{"formula": "InF3(01-12)", "case": "ligand transfer F* + AlCl(CH3)2 → CH3* + AlFCl(CH3), which hands CH3 to a top In atom (originally bonded to 6 F; already with 2 CH3 in place of as many F), 1.17 nm^2 surface supercell", "xc": "rev-vdW-DF2//r2SCAN+rVV10", "remark": "not checked against measurements", "pre-reaction adsorption energy, negative for a bound state [eV]": -2.32}
{"formula": "Ge(111), with one H on each top Ge atom", "case": "etch step I(g) → I (on its neighbour Ge), with the surface's Ge-Ge (the named bond) parted, which frees GeI3 (the first reaction of I• near the Ge-Ge back bond of (*Ge)GeI3), 1.25 nm² cell", "xc": "HSE06-D3(BJ)//r2SCAN+rVV10", "remark": "not checked against measurements; without the halogen atom's spin-orbit coupling", "pre-reaction adsorption energy, negative for a bound state [eV]": -0.63, "reaction energy from the separated reactants to the product [eV]": -1.08}